{"formula": "tetragonal Fe3NbNi12", "sg": "P4/mmm", "xc": "r2SCAN meta-GGA", "Nb 4d partial density of states at the Fermi level per eV per Nb atom": 0.35, "Fe 3d partial density of states at the Fermi level per eV per Fe atom": 0.29, "Ni 3d partial density of states at the Fermi level per eV per Ni atom": 0.56}
{"formula": "GdPt2Si", "sg": "Pnma", "xc": "r2SCAN meta-GGA", "Gd 5d partial density of states at the Fermi level per eV per Gd atom": 0.47, "Gd 4f partial density of states at the Fermi level per eV per Gd atom": 0.022, "Pt 5d partial density of states at the Fermi level per eV per Pt atom": 0.17, "Si 3p partial density of states at the Fermi level per eV per Si atom": 0.27}